Tm2Cu2O5 [Pna2_1, No. 33] was studied in r²SCAN, where its net moment of the non-4f electrons equals 0.00 μB per formula unit.

SrLa2SnO6 [R-3] was studied in HSE, where its theoretical min. direct gap equals 5.83 eV, its theoretical electronic band gap Eg with SOC included equals 5.34 eV and its theoretical smallest direct gap including spin–orbit coupling (SOC) equals 5.82 eV.